Calculated properties

Task: estimate the r2SCAN result for orthorhombic Sc₂Ni₃In₅ [Cmc2₁].
Answer: E_form -0.4 eV per atom

Q: What does r2SCAN give for Nb3NiC [Cmcm]?
A: The CIELAB lightness L* is 78, the color coordinate a* is 4, the CIE b* is 5 and the colour coordinate C* (CIELAB) is 6.

Task: estimate the r2SCAN result for tetragonal Hf₃Cu₂ [I4/mmm].
Answer: EFG Vzz (Cu) 0.26 ×10²¹ V/m², Cu quadrupolar asymmetry parameter ηQ 0.00, absolute value of eQV_zz/h at the copper nucleus 1.40 MHz and highest-frequency Cu NQR line 0.700 MHz

Q: What does r2SCAN+U give for monoclinic Na₂Ca₂NpO₆ [C2/m]?
A: The EFG Vzz (Na) is -0.67 ×10²¹ V/m², the Na quadrupolar asymmetry parameter ηQ is 0.27, the absolute value of eQV_zz/h at the sodium nucleus is 1.70 MHz, the highest-frequency Na NQR line is 0.859 MHz, the EFG Vzz (Ca) is 3.23 ×10²¹ V/m² and the Ca quadrupolar asymmetry parameter ηQ is 0.04.